Calculated properties

1. wet-etch step in which aqueous F⁻ breaks the Ge-Si bond of the SiGe cluster model GeH$_2$(OH)-SiH$_3$, 3 additional explicit water molecules, 1 M etchant, associative mechanism: LC-ωPBE-D3(BJ)/SMD//B3LYP-D4 (remark: this method missed its lab check; no saddle was found, so a constrained structure stands in for it) Gibbs free energy of the first transition state (Ge-F bond formation) relative to the separated reactants at 25 °C 67.8 kJ/mol, G(TS2) − G(separated reactants) for the Ge–Si bond-breaking step at 25 °C 155.1 kJ/mol
2. Hf-O bond breaking by H$_2$PO$_4$⁻(aq) in HfO$_2$ modeled as a Hf(OH)$_3$-OHf(OH)$_3$ cluster, 3 additional explicit water molecules, 1 M etchant, pathway in which the metal first binds the incoming group: LC-ωPBE-D3(BJ)/SMD//B3LYP-D4 (remark: this method missed its lab check; in ωB97M-V/SMD it lies below a neighboring minimum, so is no barrier from that side; includes the metal's uptake of water; the metal may hold too few waters; forms with a further bridge, which can be much lower, were left out) Gibbs free energy of the first transition state (Hf-O bond formation) relative to the separated reactants at 25 °C -67.0 kJ/mol, G$_{rel}$ of the 2nd TS (H transfer, 25 °C, reference: reactants at infinite separation) -81.9 kJ/mol
3. the aqueous cleavage of the Si-Si bond of SiH3-SiH3 (a cluster model of silicon) by HF, 3 further explicit waters, etchant at 1 mol/L, associative path: r²SCAN-D4/SMD//B3LYP-D4 (remark: this method missed its lab check; in ωB97M-V/SMD it lies below a neighboring minimum, so is no barrier from that side) ΔG(separated reactants → TS1) for Si-F formation with 2 H transfers at 25 °C 77.9 kJ/mol
4. aqueous cleavage of the Ge-Si bond of GeH-Si at a corner of a ten-atom cage cut from silicon and capped with H, as on a (111) face, with Si elsewhere (a cluster model of SiGe) by OH⁻, 3 additional explicit water molecules, 1 M etchant, direct pathway without adduct formation: PBE0-D3(BJ)/SMD//B3LYP-D4 (remark: this method missed its lab check; no saddle was found, so a constrained structure stands in for it) first-step Gibbs energy barrier relative to the infinitely separated reactants (Ge–O bond making, Ge–Si bond breaking and H transfer, 25 °C) 130.9 kJ/mol
5. wet-etch step in which aqueous F⁻ breaks the Si-O bond of the SiO$_2$ cluster model Si(OSiH$_3$)$_3$-OSiH$_3$, 3 additional explicit water molecules, 1 M etchant, associative mechanism: ωB97M-V/SMD//B3LYP-D4 (remark: this method missed its lab check; in ωB97M-V/SMD it lies below a neighboring minimum, so is no barrier from that side) Gibbs free energy of the first transition state (Si-F bond formation) relative to the separated reactants at 25 °C 42.7 kJ/mol
6. oxidation of Ge(SiH$_3$)$_2$(OH)–SiH$_3$ (SiGe model cluster) at the Ge–Si bond by CH3COOOH(aq), stepwise oxidation mechanism, 3 additional explicit waters, etchant concentration 1 mol/L: ωB97M-V/SMD//B3LYP-D4 (remark: this method missed its lab check; the vibrations don't confirm a saddle) Gibbs free energy of the first transition state (Si-O bond formation) relative to the separated reactants at 25 °C 72.3 kJ/mol
7. aqueous cleavage of the Si-N bond of Si(SiH3)(NH2)2-NHSiH3 (a cluster model of silicon-rich nitride) by HF with H3O⁺, 3 additional explicit water molecules, 1 M preassociated etchant, associative pathway: LC-ωPBE-D3(BJ)/SMD//B3LYP-D4 (remark: this method missed its lab check; in ωB97M-V/SMD it lies below a neighboring minimum, so is no barrier from that side) Gibbs free energy of the first transition state (Si-F bond formation) relative to the separated reactants at 25 °C -19.9 kJ/mol, ΔG(TS3, H transfer) vs. separated reactants at 25 °C -70.9 kJ/mol
8. H$_3$PO$_4$-assisted hydrolysis of the Si–O bond in the silicon oxynitride cluster model SiF$_3$-OSi(NH$_2$)$_3$ in aqueous solution, 3 additional explicit water molecules, 1 M etchant, associative mechanism: ωB97M-V/SMD//B3LYP-D4 (remark: this method missed its lab check; no saddle was found, so a constrained structure stands in for it) Gibbs free energy of the first transition state (Si-O bond formation) relative to the separated reactants at 25 °C 11.5 kJ/mol
9. aqueous oxidation of the Si-H bond of Si(SiH3)(CH3)(OH)-H (a cluster model of silicon with carbon) by H2O2, stepwise oxidation mechanism, 3 additional explicit waters, etchant concentration 1 mol/L: PBE0-D3(BJ)/SMD//B3LYP-D4 (remark: this method missed its lab check; in ωB97M-V/SMD it lies below a neighboring minimum, so is no barrier from that side) ΔG(separated reactants → TS1) for Si-O formation with 2 H transfers at 25 °C 85.5 kJ/mol
10. F⁻-induced Si–Si bond scission in the silicon model cluster SiH$_2$(OH)–Si(OH)$_3$ in water, 3 additional explicit water molecules, 1 M etchant, associative mechanism: LC-ωPBE-D3(BJ)/SMD//B3LYP-D4 (remark: this method missed its lab check; the vibrations don't confirm a saddle) Gibbs free energy of the first transition state (Si-F bond formation) relative to the separated reactants at 25 °C 41.8 kJ/mol
11. Si(GeH$_3$)(OH)$_2$-GeH$_3$ + HOCl reaction in water (Si–Ge bond oxidation, cluster model of SiGe), stepwise oxidation mechanism, 3 additional explicit waters, etchant concentration 1 mol/L: PBE0-D3(BJ)/SMD//B3LYP-D4 (remark: this method missed its lab check; in ωB97M-V/SMD it lies below a neighboring minimum, so is no barrier from that side) Gibbs free energy difference ΔG at 25 °C of transition state 1 (Si-O formation accompanied by H transfer) with respect to the sum of the isolated reactants 62.2 kJ/mol
12. Si-O bond breaking by F⁻(aq) in a cluster model of hydrogen silsesquioxane (SiH$_3$-OSiH$_3$), 3 additional explicit water molecules, 1 M etchant, associative mechanism: ωB97M-V/C-PCM//B3LYP-D4 (remark: this method missed its lab check; no saddle was found, so a constrained structure stands in for it) Gibbs free energy of the first transition state (Si-F bond formation) relative to the separated reactants at 25 °C 60.1 kJ/mol, G(TS2) − G(separated reactants) for the Si–O bond-breaking step at 25 °C 67.0 kJ/mol